{"formula": "Si2H6 adsorbed on the Si-terminated HfSi(210) surface (b < c < a)", "xc": "rev-vdW-DF2", "remark": "an adsorbate has partly split", "Si–Si bond length in the adsorbate [Å]": 2.73}